Calculations on fluorite TiO2 (Fm-3m) with DFT (r2SCAN) yield a mean electron mass of 0.83 m_e. Measurements on TiO2 (anatase, I41/amd) find an electron mass of 1 m_e (single crystal).
Calculations on tetragonal Mg2GeZnO4 (P4mm) with DFT-PBE yield a mean electron mass of 0.42 m_e.
Calculations on HgZn3S4 (P3m1) (+0.75% biaxial strain in the (0001) plane) with DFT (r2SCAN) yield a mean electron mass of 0.15 m_e.
With DFT-PBE, we obtain for MgZn4S4Se (R3m) (+4.5% uniaxial strain along [0001]) a mean electron mass of 0.16 m_e.
Calculations on orthorhombic CuSbTe2 (Pnma) with LDA+U yield a mean electron mass of 0.32 m_e.
Calculations on trigonal CdZnSeTe (P3m1) with DFT-PBEsol yield a mean electron mass of 0.06 m_e.
Calculations on monoclinic In6P5As (Cm) with DFT (r2SCAN) yield a mean electron mass of 0.06 m_e.
Calculations on orthorhombic WO2Cl2 (Pmc21) with DFT (LDA) (remark: doubtful) yield a mean electron mass of 0.64 m_e.
With SCAN, we obtain for MgHg3S4 (Amm2) a mean electron mass of 0.06 m_e.
Calculations on tetragonal LaNbO4 (P-4m2) with DFT-PBEsol (remark: doubtful) yield a mean electron mass of 0.65 m_e.
Calculations on Ge3SiO8 (Cmmm) (+1% biaxial strain in the (100) plane) with DFT-PBE yield a mean electron mass of 0.25 m_e.
With DFT-PBE, we obtain for Ta2O5 (Pmmn) (+2.25% biaxial strain in the (010) plane) a mean electron mass of 0.57 m_e.
With DFT (LDA), we obtain for rhombohedral Zn2SnGeO6 (R3) a mean electron mass of 0.17 m_e.
Calculations on trigonal ScGaN2 (P3m1) (+3% biaxial strain in the (11-20) plane) with DFT-PBEsol yield a mean electron mass of 0.21 m_e.
Calculations on Ag3Cu3N2 (P-4m2) with DFT-PBE yield a mean electron mass of 0.61 m_e.
Calculations on tetragonal Hf2SnSiO8 (I-4m2) (-1% biaxial strain in the (100) plane) with DFT-PBE yield a mean electron mass of 0.56 m_e.